[harmonic transition-state theory on r2SCAN+rVV10//rev-vdW-DF2] conversion of adsorbed HCOOH to adsorbed CHOH plus adsorbed oxygen on Rh(111) covered beforehand by 1.3 hfac per nm², 1.57 nm² cell, hfac: hexafluoroacetylacetonate (remark: the same calculation in rev-vdW-DF2 missed its lab check on clean surfaces' barriers; the barrier may be too high, as the path starts above the reactants' lowest state; any barrier to entering the layer is left out; the slab's lower magnetic state isn't used): log10 of the reaction probability per collision from the gas (300 °C, if the layer doesn't block it) = -4.4
[harmonic transition-state theory on r2SCAN+rVV10//rev-vdW-DF2] the reaction Ru(C2H5)Cp(CO)2* → Ru(cyclo[CCHCHCHCH])(C2H5)(CO)2* + H* on Ru(10-15) precovered with 8.9 CO per nm², 1.69 nm² cell (remark: the same calculation in rev-vdW-DF2 missed its lab check on clean surfaces' barriers; the barrier may be far too high, as the path may not begin at the reactant's lowest pose; any barrier to entering the layer is left out; may be too fast, as any rise to the separated fragments isn't counted): log10 of the reaction probability per collision from the gas (300 °C, if the layer doesn't block it) = 0.0